According to DFT-LDA, a (110) slab of indium antimonide (thickness of about 9 Å, with substitution of the outermost Sb by P) has an electron affinity (EA) of 4.5 eV.
According to DFT-LDA, a (10-10)-oriented surface of Ta<sub>2</sub>NbN<sub>3</sub> (P-62c) (slab thickness = 9.1 Å) (remark: doubtful: it includes the strain energy of another functional's geometry) has a surface energy per unit area of 3.7 J m-2.
According to HSE06@PBE, a nanosheet of ordered W<sub>0.25</sub>Mo<sub>0.75</sub>S<sub>0.25</sub>Se<sub>1.75</sub> (Cm) (2 layers thick) (remark: doubtful) has an electron affinity (EA) of 3.6 eV.
According to r²SCAN, a (010)-oriented surface of NbMnP (Pnma) (slab thickness = 5.4 Å) has an electronic density of states near the Fermi level (within about 0.2 eV) of 0.719 states/eV per atom, a spin polarization ratio near the Fermi energy of -4.60 % and a largest single-site spin moment (m<sub>max</sub>) of 3.427 μB.
According to MACE-MPA-0 (machine-learned potential), a neutral Te vacancy (site 2 of 3) in Sn4S4SeTe3 (Cm) (24-atom cell, from the pure elements) (remark: doubtful) has a formation enthalpy of 0.4 eV.
At the GGA-PBEsol level, Ga substituting for Ge in TiVSiGe (Pm) (under -0.8% of biaxial strain in the (010) plane (on the ordered crystal's own axes), 1 in 6) shows an electronic density of states near the Fermi level (within about 0.4 eV) of 0.692 states/eV per atom.
At the GGA-PBEsol level, the N<sub>C</sub> defect (site 5 of 8) in 24R-silicon carbide (R3m) (x_N = 12.5%) shows an a of 3.074 Å, a lattice constant c of 59.95 Å, an average of the 4 shortest interatomic distances from the doping site of 1.889 Å and a relative change in volume per atom of -1.045 %.
According to HSE, lonsdaleite germanium has a calculated band gap E<sub>g</sub> of 0.0 eV.